Calculations on a neutral Ag-on-Al antisite in La3AgAl3Ge2 [P31m] (27-atom cell, from the pure elements) with r2SCAN yield a formation energy E$_{f}$ of 0.10 eV.
Calculations on the neutral point defect $\mathrm{V_{Pt}}$ (site 3 of 4) in NiPt$_{9}$Ta$_{2}$ [P4/mmm] (24-atom supercell, elemental reference states) with r2SCAN yield a formation energy E$_{f}$ of 1.84 eV.
Calculations on the neutral point defect $\mathrm{V_{Te}}$ (site 2 of 2) in MoSeTe [P$\bar{3}$m1] (36-atom supercell, elemental reference states) with HSE06 (remark: doubtful: it includes the strain energy of another functional's geometry) yield a formation energy E$_{f}$ of 2.41 eV.
With rev-vdW-DF2, we obtain for the neutral point defect $\mathrm{V_{Se}}$ in BiPdSe [P3m1] (27-atom supercell, elemental reference states) (remark: doubtful: it includes the strain energy of another functional's geometry) a formation energy E$_{f}$ of 1.42 eV.
Calculations on the neutral point defect $\mathrm{V_{Zr}}$ (next to 4 Se and 2 Te) in ordered Zr$_{0.5}$Ti$_{0.5}$Se$_{1.25}$Te$_{0.75}$ [P1] (36-atom supercell, elemental reference states) with rVV10 yield a formation energy E$_{f}$ of 4.41 eV.
With r2SCAN+D4, we obtain for the neutral point defect $\mathrm{Ba_{Sr}}$ in Ag$_{6}$Sr$_{2}$Ba [P6/mmm] (27-atom supercell, elemental reference states) (remark: doubtful: it includes the strain energy of another functional's geometry) a formation energy E$_{f}$ of -0.10 eV.
With r2SCAN+SOC, we obtain for a neutral Nb-on-Ta antisite (14-fold site) in Ta3NbMo2 [P4/mmm] (24-atom cell, from the pure elements) (remark: doubtful: it includes the strain energy of another functional's geometry) a formation energy E$_{f}$ of 0.06 eV.
With r2SCAN+SOC, we obtain for a neutral Ga vacancy in La5Pd2Ga [Fmmm] (32-atom cell, from the pure elements) a formation energy E$_{f}$ of 2.23 eV.
With r2SCAN+D3(BJ), we obtain for the neutral point defect $\mathrm{Ar_{i}}$ in SrCsN$_{9}$ [C2/c] (44-atom supercell, elemental reference states) (remark: doubtful: it includes the strain energy of another functional's geometry) a formation energy E$_{f}$ of 1.21 eV.
With HSE06, we obtain for the neutral point defect $\mathrm{V_{Se}}$ (site 2 of 3) in a sheet of ordered In$_{0.5}$Ga$_{0.5}$Se$_{0.75}$Te$_{0.25}$ (32-atom supercell, elemental reference states) (remark: doubtful: it includes the strain energy of another functional's geometry) a formation energy E$_{f}$ of 2.41 eV.
With GAM, we obtain for the neutral point defect $\mathrm{V_{O}}$ (site 3 of 4) in Zn$_{6}$CdO$_{7}$ [C2] (28-atom supercell, elemental reference states) (remark: doubtful: it includes the strain energy of another functional's geometry) a formation energy E$_{f}$ of 3.23 eV.
Calculations on the neutral point defect $\mathrm{V_{As}}$ (site 2 of 2) in ScYAs$_{2}$O$_{8}$ [I$\bar{4}$m2] (36-atom supercell, elemental reference states) with LDA (remark: doubtful: it includes the strain energy of another functional's geometry) yield a formation energy E$_{f}$ of 8.10 eV.
Calculations on the neutral point defect $\mathrm{V_{As}}$ (site 8 of 8) in ordered In$_{0.125}$Ga$_{0.875}$As [Pm] (32-atom supercell, elemental reference states) with LDA (remark: doubtful: it includes the strain energy of another functional's geometry) yield a formation energy E$_{f}$ of 3.21 eV.
With vdW-DF2, we obtain for a neutral Rh-on-Al antisite (site 5 of 6) in Ir3RhAl6 [P3m1] (30-atom cell, from the pure elements) a formation energy E$_{f}$ of 1.85 eV.
Calculations on the neutral point defect $\mathrm{Ta_{Nb}}$ (site 2 of 6) in ordered Ta$_{0.25}$Nb$_{0.75}$As$_{0.125}$P$_{0.875}$ [Pm] (32-atom supercell, elemental reference states) with optB86b-vdW (remark: doubtful: it includes the strain energy of another functional's geometry) yield a formation energy E$_{f}$ of 0.17 eV.
Calculations on the neutral point defect $\mathrm{F_{i}}$ in ordered ZnS$_{0.2}$Se$_{0.6}$Te$_{0.2}$ [Cm] (30-atom supercell, elemental reference states) with PET-MAD-S 1.6+D3(BJ) (machine-learned potential) yield a formation energy E$_{f}$ of -2.30 eV.
With PBEsol, we obtain for the neutral point defect $\mathrm{V_{Cu}}$ in CuCo$_{4}$Ti [F$\bar{4}$3m] (24-atom supercell, elemental reference states) a formation energy E$_{f}$ of 2.17 eV.
Calculations on the neutral point defect $\mathrm{Sb_{Au}}$ (4-fold site) in Au$_{3}$Sb$_{2}$ [P2$_{1}$/c] (Sb-rich limit, 30-atom supercell) with WC (remark: doubtful: it includes the strain energy of another functional's geometry) yield a formation energy E$_{f}$ of 0.06 eV.
With HSE06, we obtain for the neutral point defect $\mathrm{V_{Co}}$ in CuAgCo [C2/m] (36-atom supercell, elemental reference states) (remark: doubtful: it includes the strain energy of another functional's geometry) a formation energy E$_{f}$ of 0.16 eV.
With HSE06, we obtain for the neutral point defect $\mathrm{V_{O}}$ (next to 1 Ir and 1 W) in WIrO$_{5}$ [Amm2] (28-atom supercell, elemental reference states) (remark: doubtful: it includes the strain energy of another functional's geometry) a formation energy E$_{f}$ of 3.39 eV.
With LDA, we obtain for a neutral Zn vacancy in SrZnBiSb [C2/m] (32-atom cell, from the pure elements) (remark: doubtful: it includes the strain energy of another functional's geometry) a formation energy E$_{f}$ of 0.36 eV.
With PET-OMat-S (machine-learned potential), we obtain for a neutral Sn vacancy (next to 12 Pd) in Pd7Au6Sn3 [P4/mmm] (32-atom cell, from the pure elements) a formation energy E$_{f}$ of 2.83 eV.
With r2SCAN+D3(BJ)-ATM, we obtain for a neutral As vacancy (site 2 of 2) in Al2AsSb [P3m1] (32-atom cell, from the pure elements) a formation energy E$_{f}$ of 4.43 eV.
With MACE-MPA-0 (machine-learned potential), we obtain for the neutral point defect $\mathrm{Al_{P}}$ (site 3 of 3) in AlGa$_{6}$P$_{3}$As$_{4}$ [Imm2] (28-atom supercell, elemental reference states) a formation energy E$_{f}$ of 1.81 eV.